DFT results

[DFT-HSE06] orthorhombic Hg3STe2 in Imm2, #44, (010) surface, 20.1 Å slab: VBM depth below vacuum = 5.31 eV
[DFT-r2SCAN] monoclinic CuAu8Ge2 in C2/m, #12, neutral N_i center, supercell size: 33 atoms, reference: pure elements (remark: doubtful: the cell, or its vacuum, may be too small for this result): defect formation enthalpy ΔH_f = 2.03 eV